DFT results

When an Y_Zr center (next to 4 Al, 4 Pd and 4 Zr) in tetragonal Zr3Pd2Al in P4/mmm (1 out of 12) is calculated with r2SCAN meta-GGA, the length of lattice vector a is 3.123 Å, the length of lattice vector c is 11.61 Å, the average distance from the dopant site to its 12 nearest neighbors is 3.066 Å and the volume change per atom is 1.748 %.